Computed values

Si2H6 on fluorinated β-phase Ga2O3(010) with terminal and bridging F densities of 2.9 and 8.7 nm⁻², molecular adsorbate, areal density 0.73 nm⁻² | r²SCAN+rVV10 (remark: the surface is metastable, as it has a lower form; at best metastable, as a reacted form is lower in r2SCAN+rVV10) | shortest bond from adsorbate H to surface Ga: 1.80 Å | largest-magnitude change in Si-H bond length on adsorption (signed): 0.040 Å | largest Si-Si bond length change, adsorbed minus free molecule: 0.012 Å